{"formula": "RbNaN2O6", "sg": "No. 8", "xc": "DFT-r2SCAN", "ρ_calc [g/cm³]": 2.69, "decomposition energy (negative if stable) [meV/atom]": 28}
{"formula": "Na3Fe2CrO6", "sg": "C2/m", "xc": "r2SCAN+U", "ρ_calc [g/cm³]": 4.35, "decomposition energy (negative if stable) [meV/atom]": -1}
{"formula": "RhTe6Br3", "sg": "No. 167", "xc": "r2SCAN+rVV10", "ρ_calc [g/cm³]": 5.96, "decomposition energy (negative if stable) [meV/atom]": -48, "cohesion energy [eV atom⁻¹]": 2.88}
{"formula": "ScLiK2H6", "sg": "No. 225", "xc": "DFT-r2SCAN", "ρ_calc [g/cm³]": 1.62, "decomposition energy (negative if stable) [meV/atom]": 58, "cohesion energy [eV atom⁻¹]": 2.52}
{"formula": "Zr5Cs2Xe3S10", "sg": "No. 12", "xc": "DFT-r2SCAN", "ρ_calc [g/cm³]": 4.33, "cohesion energy [eV atom⁻¹]": 4.51, "Fermi-level density of states [per eV per atom]": 0.35}
{"formula": "CaWO4 (calcium tungsten oxide)", "sg": "No. 88", "xc": "DFT-PBE", "ρ_calc [g/cm³]": 5.90, "decomposition energy (negative if stable) [meV/atom]": -123, "cohesion energy [eV atom⁻¹]": 6.46, "experimental value": "density 6.06 g/cm³ (scheelite, 298 K)"}
{"formula": "Lu2S3", "sg": "Pnma", "xc": "DFT-r2SCAN", "ρ_calc [g/cm³]": 7.29, "decomposition energy (negative if stable) [meV/atom]": 56, "cohesion energy [eV atom⁻¹]": 5.77, "experimental value": "Lu2S3 (rhombohedral, R-3c): density 6.26 g/cm³ (298 K)"}
{"formula": "double perovskite InBa2SbO6", "xc": "r2SCAN+rVV10", "ρ_calc [g/cm³]": 7.15, "decomposition energy (negative if stable) [meV/atom]": -90, "cohesion energy [eV atom⁻¹]": 5.19, "experimental value": "InBa2SbO6 (tetragonal): density 7.33 g/cm³"}
{"formula": "Bi2LuO4Cl", "sg": "No. 123", "xc": "DFT-PBE", "ρ_calc [g/cm³]": 8.47, "decomposition energy (negative if stable) [meV/atom]": -41, "cohesion energy [eV atom⁻¹]": 4.89}
{"formula": "NbMnBr6", "sg": "No. 162", "xc": "r2SCAN+U+rVV10", "ρ_calc [g/cm³]": 4.41, "decomposition energy (negative if stable) [meV/atom]": 48}
{"formula": "AlRbSb2", "sg": "No. 136", "xc": "r2SCAN+rVV10", "ρ_calc [g/cm³]": 4.28, "cohesion energy [eV atom⁻¹]": 2.97}
{"formula": "Na3MnO4", "sg": "Pmn21", "xc": "DFT-r2SCAN", "ρ_calc [g/cm³]": 2.68, "decomposition energy (negative if stable) [meV/atom]": -53, "cohesion energy [eV atom⁻¹]": 4.08}
{"formula": "Li2SrSnO4", "sg": "I-42m", "xc": "DFT-r2SCAN", "ρ_calc [g/cm³]": 4.65, "decomposition energy (negative if stable) [meV/atom]": 48, "cohesion energy [eV atom⁻¹]": 4.71}
{"formula": "Li2Pt3O7", "sg": "C2/m", "xc": "DFT-r2SCAN", "ρ_calc [g/cm³]": 8.81, "cohesion energy [eV atom⁻¹]": 4.34}
{"formula": "K5Cu4O9", "sg": "No. 1", "xc": "DFT-r2SCAN", "ρ_calc [g/cm³]": 3.15, "decomposition energy (negative if stable) [meV/atom]": 99, "cohesion energy [eV atom⁻¹]": 3.59, "Fermi-level density of states [per eV per atom]": 0.23}
{"formula": "NbLuBa2O6", "sg": "No. 14", "xc": "DFT-r2SCAN", "ρ_calc [g/cm³]": 7.13, "decomposition energy (negative if stable) [meV/atom]": 176, "cohesion energy [eV atom⁻¹]": 6.42}
{"formula": "Ta2Al3C4", "sg": "P63/mmc", "xc": "DFT-PBE", "ρ_calc [g/cm³]": 8.02, "decomposition energy (negative if stable) [meV/atom]": 66, "cohesion energy [eV atom⁻¹]": 6.69, "Fermi-level density of states [per eV per atom]": 0.14}
{"formula": "BiTlSbTe2", "sg": "No. 166", "xc": "r2SCAN+rVV10", "ρ_calc [g/cm³]": 7.86, "decomposition energy (negative if stable) [meV/atom]": 53, "cohesion energy [eV atom⁻¹]": 2.76}
{"formula": "MnAl2Te4", "sg": "I-4", "xc": "r2SCAN+rVV10", "ρ_calc [g/cm³]": 4.67, "decomposition energy (negative if stable) [meV/atom]": -15, "cohesion energy [eV atom⁻¹]": 3.54}
{"formula": "Ba4K2S5", "sg": "No. 10", "xc": "r2SCAN+rVV10", "ρ_calc [g/cm³]": 3.31, "decomposition energy (negative if stable) [meV/atom]": 86, "cohesion energy [eV atom⁻¹]": 4.42}
{"formula": "TaTiCa2O6", "sg": "No. 14", "xc": "DFT-r2SCAN", "ρ_calc [g/cm³]": 5.71, "decomposition energy (negative if stable) [meV/atom]": -3, "cohesion energy [eV atom⁻¹]": 6.71, "Fermi-level density of states [per eV per atom]": 0.10}
{"formula": "LaMn4Th3N8", "sg": "P4/mmm", "xc": "DFT-r2SCAN", "ρ_calc [g/cm³]": 9.19, "decomposition energy (negative if stable) [meV/atom]": -21, "cohesion energy [eV atom⁻¹]": 5.93, "Fermi-level density of states [per eV per atom]": 0.13}
{"formula": "VTlCs2F6", "sg": "No. 225", "xc": "DFT-r2SCAN", "ρ_calc [g/cm³]": 5.37, "decomposition energy (negative if stable) [meV/atom]": -7, "cohesion energy [eV atom⁻¹]": 4.32, "experimental value": "density 5.38 g/cm³ (elpasolite, powder)"}
{"formula": "VBrOF6", "sg": "No. 2", "xc": "r2SCAN+D4", "ρ_calc [g/cm³]": 3.09}
{"formula": "Sc3Al", "sg": "P63/mmc", "xc": "DFT-r2SCAN", "ρ_calc [g/cm³]": 3.08, "decomposition energy (negative if stable) [meV/atom]": -13, "cohesion energy [eV atom⁻¹]": 4.21, "Fermi-level density of states [per eV per atom]": 0.84}
{"formula": "Mn2H", "sg": "No. 164", "xc": "DFT-PBE", "ρ_calc [g/cm³]": 7.94, "decomposition energy (negative if stable) [meV/atom]": -18, "cohesion energy [eV atom⁻¹]": 3.40, "Fermi-level density of states [per eV per atom]": 0.75}
{"formula": "AgLi", "sg": "No. 12", "xc": "DFT-r2SCAN", "ρ_calc [g/cm³]": 5.89, "cohesion energy [eV atom⁻¹]": 2.37, "Fermi-level density of states [per eV per atom]": 0.303, "experimental value": "AgLi (CsCl type, Pm-3m): density 5.99 g/cm³"}
{"formula": "ReBaF6", "sg": "No. 148", "xc": "DFT-r2SCAN", "ρ_calc [g/cm³]": 6.29, "cohesion energy [eV atom⁻¹]": 4.98}
{"formula": "Cs2PoO3", "sg": "No. 147", "xc": "DFT-PBE", "ρ_calc [g/cm³]": 5.05, "cohesion energy [eV atom⁻¹]": 3.50}
{"formula": "NaTe", "sg": "No. 140", "xc": "DFT-r2SCAN", "ρ_calc [g/cm³]": 4.27, "cohesion energy [eV atom⁻¹]": 2.50, "Fermi-level density of states [per eV per atom]": 0.26}
{"formula": "Bi2O2Te (bismuth oxytelluride)", "sg": "No. 139", "xc": "r2SCAN+rVV10", "ρ_calc [g/cm³]": 9.58, "decomposition energy (negative if stable) [meV/atom]": -32, "cohesion energy [eV atom⁻¹]": 3.68}
{"formula": "Hf2O(PO4)2 (hafnium oxyphosphate)", "sg": "No. 12", "xc": "DFT-r2SCAN", "ρ_calc [g/cm³]": 5.52, "decomposition energy (negative if stable) [meV/atom]": -20, "cohesion energy [eV atom⁻¹]": 6.58}